Calculated properties

aluminum sulfide [C2/m] | r2SCAN + SOC | energy separation of the spin-split valence bands 0.00 meV | α (VB spin splitting) 0.00 eV Å | spin splitting Δ_CB 0.00 meV | conduction-band spin-splitting constant α 0.00 eV Å